First-principles data

crystal & symmetry & case & theory & work function [eV] \\
\hline
Ti2SnN & P63/mmc & (10-12) surface & r2SCAN & 3.55 \\
MgHf5N6 (10-1) surface & C2/m & - & r2SCAN & 1.83 \\
Nb8In (210) surface & I4/mmm & - & r2SCAN & 3.92 \\
Ti2ZnN (001) surface & Cmcm & - & r²SCAN+rVV10 & 3.93 \\
Sr2Pd3In & R-3m & (0001) surface & r2SCAN & 2.65 \\
Li3MgGa2 (10-10) surface & P63/mmc & - & r2SCAN & 3.08 \\
ScZr2Ga2 (310) surface & P4/mbm & - & r2SCAN & 3.79 \\
SmSnBi & Cmcm & (111) surface & r²SCAN+rVV10 & 3.80 \\
Ca3MgO (211) surface & Pm-3m & - & r2SCAN & 2.80 \\
NiMnFeS4 (101) surface & Imma & - & r2SCAN & 5.97 \\
SrPtZn (210) surface & Pnma & - & r2SCAN & 2.84 \\
KLaTiNbO6 (110) surface & F-43m & - & r2SCAN & 3.14 \\